Computed values

With r²SCAN shifted to the HSE06 gap, we obtain for pyrite-type GeN2 (#205) a lowest photon energy with direct absorption coefficient α_dir ≥ 10 μm⁻¹ of 4.89 eV, a direct-transition absorption coefficient α(589 nm) of 0.00 per μm and a photovoltaic efficiency limit of a 0.5 μm film from direct optical transitions of 0.0 %.
With r2SCAN, we obtain for LaY2SnC (#123) a bulk elastic modulus of 78 GPa.
Calculations on C11H6O3 (#15) with r²SCAN+rVV10 yield a volume of 9.9 Å3/atom.
Calculations on Cu2Au2Ge (#12) with r2SCAN yield a dNN(Cu–Ge) of 2.52 Å and a dNN(Au–Ge) of 2.68 Å.
Calculations on Bi2SbTe (R-3m) with r²SCAN+rVV10 yield an average Bader charge of Bi of 0.40 e, an average Bader charge of Sb of -0.33 e and an average Bader charge of Te of -0.47 e.
Calculations on Ti5TaFe6 (#65) with r2SCAN yield a volume of 13.2 Å3/atom.
Calculations on Sn6AsTe3Se2 (C2/m) with r²SCAN+rVV10 yield a formation energy from the elements of -0.28 eV/atom.
Calculations on LaNi2Ga4 (#62) with r2SCAN yield a dNN(Ni–Ga) of 2.35 Å and a dNN(La–Ga) of 3.17 Å.
Calculations on C13H14MnNO3 (#5) with r²SCAN + SOC yield a spin-orbit-induced spin splitting in the valence band of 0.00 meV and a spin splitting ΔCB of 0.00 meV.
Calculations on NdCuAl (#189) with r2SCAN yield a bare plasma frequency ωpl of 2.73 eV, a √⟨v_F²⟩ of 2.98 ×10⁵ m/s, a resistivity–mean free path product (ρλ) of 22.0 ×10⁻¹⁶ Ω m², an ωp,min of 2.37 eV, an ωp,max of 3.33 eV and a product of resistivity and electron mean free path along the most favourable axis of 14.7 ×10⁻¹⁶ Ω m².
Calculations on BiSb4S8 (#216) with r²SCAN+rVV10 yield an electric field gradient (EFG) Vzz at bismuth nuclei of 0.00 ×10²¹ V/m², an electric field gradient (EFG) Vzz at antimony nuclei of -3.84 ×10²¹ V/m², a Sb quadrupolar asymmetry parameter ηQ of 0.00, a size of the Sb NMR quadrupolar coupling CQ of 50.5 MHz and a maximum antimony nuclear quadrupole resonance (NQR) frequency of 15.1 MHz.
With r2SCAN, we obtain for Mg6Zn6In (#71) a number of electrons per f.u. not assigned to any atom of 0.12.